Computed values

According to DFT-HSE06, a (001)-oriented surface of tetragonal Pd8Al [I4/mmm] (5.8 Å thick layer) has a density of states within about 0.2 eV of the Fermi level of 0.691 states/eV per atom.

At the PET-OMAD-S (machine-learned potential) level, the (110) surface of Hf4TiZn5 [P4/mmm] (9.1 Å film) shows a surface energy of 1.9 J/m².

At the PET-OMat-S (machine-learned potential) level, rhombohedral ordered In0.6Ga0.4N [R3m] shows a bulk modulus of 132 GPa.

At the DFT-HSE06 level, the (100) surface of WSi2C3 [Imm2] (6.1 Å film) shows a work function of 4.7 eV.